Calculated properties

W3Tc7CoSi5 (space group R3m) by r2SCAN -> enthalpy of formation -0.31 eV atom⁻¹
La4Ni3Pt (space group Pmm2) by r2SCAN -> average volume per atom 23.4 Å3/atom
Ca8Ni15SiO24(O2)8 (space group Cm) by r²SCAN+U -> crystal density 3.76 g cm⁻³, formation energy with respect to competing phases 141 meV/atom, total density of states (TDOS) at EF 0.14 per eV per atom
ZrTa2C (space group Cmmm), (021) surface by r2SCAN -> WF 4.25 eV
YMnGe (space group Pnma) by r2SCAN -> total magnetic moment per atom 0.00 Bohr magnetons per atom
NaBa2LaPt2Zn2C12 (space group P-3m1) by r²SCAN+rVV10 -> crystal density 6.14 g cm⁻³, formation energy with respect to competing phases 24 meV/atom, E_coh per atom 6.20 eV atom⁻¹, total density of states (TDOS) at EF 0.25 per eV per atom
ordered ScAs0.5P0.5 (space group I41/amd) by r2SCAN -> incompressibility 97 GPa
Hf2ZrSi2Se (space group Pmmn) by LDA -> enthalpy of formation -1.06 eV atom⁻¹